{"formula": "thermal ALD of Mo on Mo(321) from MoO2Br2, then SiH4", "case": "doses: 10 Pa for 2 s then 100 Pa for 10 s, with 5 s purges", "xc": "a mean-field microkinetic model on rev-vdW-DF2 (worse than guessing on published processes)", "remark": "this model missed its lab check; every site acts as a step edge in the model; some by-products' volatility is assumed; saturation is unsure, as dense layers rebuild the surface; no growth of Mo, with solid SiO2 favoured; that may be false, as this functional puts deposition too far uphill", "net growth per cycle of molybdenum at a deposition temperature of 100 °C [atoms/nm²]": 0.00, "net growth per cycle of molybdenum at a deposition temperature of 200 °C [atoms/nm²]": 0.00, "net growth per cycle of molybdenum at a deposition temperature of 300 °C [atoms/nm²]": 0.00, "net growth per cycle of molybdenum at a deposition temperature of 400 °C [atoms/nm²]": 0.00}